{"formula": "Ag2GaAlO4", "sg": "I-4", "xc": "DFT (r2SCAN)", "unit-cell parameter a [Å]": 5.043, "c-axis length [Å]": 8.233, "density ρ [g/cm³]": 5.972, "average nearest-neighbor distance ⟨d_NN⟩ [Å]": 1.929}
{"formula": "LaIBr2", "sg": "Cmc2_1", "case": "+2% uniaxial deformation along [100]", "xc": "rVV10", "volume [A^3/atom]": 35}
{"formula": "NaTaOCl4", "sg": "C2", "case": "(100)-plane biaxial strain: -2.4%, cell clamped out of plane", "xc": "HSE06+D3(BJ)", "calculated E_g^dir [eV]": 4.072, "E(ε) − E(0) [meV atom⁻¹]": 11.07, "mean in-plane stress (negative in compression) [GPa]": -4.056}
{"formula": "AlB4N5", "sg": "I-4", "xc": "BEEF-vdW", "m_e* [m_e]": 0.43}